First-principles data

transition-state theory on rev-vdW-DF2//r²SCAN+rVV10 run on bare copper(110), reaction Hf(NMe2)4 → Hf(NMe2)3* + NMe2* (Hf(NMe2)4 = tetrakis(dimethylamido)hafnium) at a full inhibitor layer of aniline (bound by aniline → C6H6N* + ½ H2; 3.7 per nm²), less one molecule per cell,, 10 Pa gas pressure, 1.08 nm² cell (remark: not checked against measurements; with estimated vibrations) finished: log10 of the forward rate constant from the adsorbed state (s⁻¹) at 250 °C = 3.9
transition-state theory on rev-vdW-DF2//r²SCAN+rVV10 run on bare ruthenium(0001), reaction NiCp2 → C10H9Ni* + H* (by C-H scission; NiCp2 = bis(cyclopentadienyl)nickel) at a full inhibitor layer of aniline (bound by aniline → C6H6N* + ½ H2; 1.9 per nm²), 10 Pa gas pressure, 1.57 nm² cell (remark: not checked against measurements; from a constrained structure, not a true saddle; the top may be a constrained point on the way into the layer; with estimated vibrations) finished: log10 of the forward rate constant from the adsorbed state (s⁻¹) at 250 °C = 10.5, log10 of the reverse rate constant in s⁻¹ at 250 °C = 4.0, log10 of the reactive sticking coefficient at 250 °C = -0.4